Computed values

We ran GGA-PBE on a sheet of Ga2SeS in P-3m1 (4 layers) and found that its IP is 5.60 eV.

We ran GGA-PBEsol on neutral germanium on the zinc site (GeZn) in chalcopyrite zinc germanium diphosphide (supercell size: 32 atoms, reference: pure elements) (remark: doubtful) and found that its defect formation enthalpy ΔH<sub>f</sub> is 1.98 eV.

When the (111) surface of cubic lead difluoride (6.8 Å thick film) is calculated with DFT-LDA (remark: doubtful: it includes the strain energy of another functional's geometry), the γ<sub>surf</sub> is 0.30 J m⁻².

We ran GGA-PBEsol on B2 Nb1 Sc1 in Pmn2<sub>1</sub>, orthorhombic and found that its mean density of states in a window of roughly ±0.4 eV centred on E<sub>F</sub> is 0.550 states/eV per atom.